Crystal & Symmetry & System & Theory & Remark & Result \\
\hline
an O vacancy near the interface of amorphous SiO2 on amorphous InGaZnO4 & - & 0.8 Å into the amorphous InGaZnO4 from interface 1 & HISS & one site in one model; a metastable level in HSE06; the glass itself may hold the carrier; the same calculation in HSE06 missed its lab check & (+1/0) charge transition level above the a-InGaZnO$_4$ VBM 3.26 eV \\
SiFI2* dissociation into SiI2* and F* on the Si-terminated C49-TiSi2(021) surface (a < c < b) & - & - & harmonic transition-state theory on RPBE//rev-vdW-DF2 & an adsorbate has partly split; the surface itself rearranges; only an estimate, as no saddle converged & log10 of the backward rate constant in site⁻¹ s⁻¹ at 300 °C and unit coverages 5.4 \\
wurtzite AlN with Ca on 16.7% of the cation sites and Si on 16.7% of the cation sites & - & (0001) film at +1% biaxial strain, one quasi-random Al32Ca8Si8N48 cell, single domain & DFT-r2SCAN & not checked against measurements & elastic stiffness constant C$_{11}$ 298 GPa; elastic stiffness constant C$_{12}$ 115 GPa; elastic stiffness constant C$_{13}$ 97 GPa; elastic stiffness constant C$_{33}$ 278 GPa; elastic stiffness constant C$_{44}$ 97 GPa \\
single C atom adsorbed on Ru(0001) & - & - & RPBE & the same calculation in r2SCAN+rVV10 missed its lab check on barriers & hopping barrier along the easiest diffusion direction 0.747 eV \\
a shorted capacitor of wurtzite AlN (0001) between IrAl(110) electrodes & - & 8 cation planes thick, CsCl-type IrAl strained to fit the film, abrupt single-domain model, polarized from bottom to top, with one N moved from the film's outermost layer into the electrode at the top interface, one per 83 Å², neutral cell & r²SCAN+rVV10 & not checked against measurements; the electrode is strained by up to 5.8% & distance between the vacant site and its nearest N neighbour in the relaxed structure 2.90 Å; distance between the vacant site and its nearest Ir neighbour in the relaxed structure 2.66 Å; distance between the vacant site and its nearest Al neighbour in the relaxed structure 1.75 Å; distance from the moved N to the nearest Ir (after relaxation) 2.06 Å; distance from the moved N to the nearest Al (after relaxation) 1.86 Å \\
reaction MoO2(CH3C(O)CC(CH3)O)(acac)* → MoO2(acac)* + CH3C(O)CC(CH3)O* on Mo(110) & - & acac: acetylacetonate & harmonic transition-state theory on RPBE//rev-vdW-DF2 & the barrier may be too low, as DFT didn't follow the whole path; the barrier may be far too high, as the path may not begin at the reactant's lowest pose & log10 of the backward rate constant in site⁻¹ s⁻¹ at 300 °C and unit coverages 1.4 \\
SiMe3(NHSiMe3) adsorbed on bare cubic TaN(100), distorted & - & coverage 0.65 per nm², intact & r²SCAN+rVV10 & the thin slab distorts; the surface is metastable, as it has a lower form; at best metastable, as a reacted form is lower in r2SCAN+rVV10 & adsorbate net charge from Bader analysis -0.05 e; adsorption-induced work function change -0.88 eV \\
SiF$_3$ adsorbed on the Ir(211) surface & - & - & optB88-vdW//rev-vdW-DF2 & the same calculation in rev-vdW-DF2 missed its lab check & ΔE$_{form}$ with HF, SiH$_4$ and H$_2$ gases as the energy reference -5.41 eV \\
amorphous In-Ga oxide (In:Ga = 1:1) & - & O atom (bonded to 2 In and 1 Ga; to 1 In and 2 Ga without the defect; 2.09 Å from the defect) at interstitial H (charge -1; as a hydroxyl; nearest metals Ga at 2.4 Å, In at 2.6 Å, In at 2.7 Å, Ga at 2.8 Å and Ga at 2.9 Å) & DFT-r2SCAN & not checked against measurements; a learned potential made the glass; the structure isn't a minimum in HSE06; metals trap two of the electrons, and in HSE06 such forms are almost never as stable as charge +1; includes a lasting rearrangement of the glass; without the cell's charged background, about 0.2 eV higher per unit of positive charge; with the core hole its sign may differ & initial-state ΔBE(O 1s) vs. the O mean in the defect-free film -0.02 eV; O 1s binding energy shift without final-state effects, relative to the same atom in the absence of the defect -0.51 eV \\
gas-phase reaction Rh(MeCp)(C2H4)2 + H2 → RhH(C2H4)2 + MeCpH & - & - & CCSD(T)//PBE0-D3(BJ) & not checked against measurements & ΔrH(298 K) 186.1 kJ/mol \\
4H-silicon carbide & P6$_3$mc & indium-for-silicon substitution, Wyckoff site 2b, coordination number 4 with C ligands, mean distance 1.89 Å, optimal growth conditions for this dopant, elemental-referenced chemical potentials 0 eV (In) and -0.59 eV (Si) & r²SCAN with HSE06 band edges & a lower state may be missing; not checked against measurements & ΔE$_f$(q = -1) with the Fermi energy at the VBM 4.71 eV; defect formation energy with E$_F$ halfway between the VBM and CBM 3.14 eV \\
gaseous tetrakis(tert-butoxo)zirconium (Zr(OtBu)4) & - & C atom (bonded to O and 3 C; one of 4 alike), isolated molecule & r²SCAN ΔSCF on r²SCAN+rVV10 geometries & its lab check passed, but lacked some of these elements & C 1s core-electron binding energy (CEBE) relative to vacuum after calibration to a single measured line 291.70 eV; ΔBE(C 1s) vs. gas-phase CH$_4$ (reference C bonded to 4 H) 0.86 eV; initial-state contribution to the carbon 1s chemical shift from carbon with 4 bonded hydrogen neighbours in CH$_4$ vapour 2.13 eV; final-state component ΔE$_{final}$ of the C 1s shift from C bonded to 4 H in CH$_4$ gas -1.27 eV \\